Simulation summary

Within PBEsol, hydrogen interstitial at the coincident-site interface joining B20 CoSi(001) to the Ti-terminated TiN(111) face (interfacial solute density of one atom per 1.15 nm², 6:15 surface cells in coincidence at 0°, TiN side strained by 1.5% and -2.4%) (remark: not checked against measurements; an idealized interface, with no sites tried inside the TiN; the interface was relaxed in a higher electronic state) is found to have a segregation energy at the most stable site, relative to an interstitial site in bulk CoSi (negative = favourable) of -0.98 eV.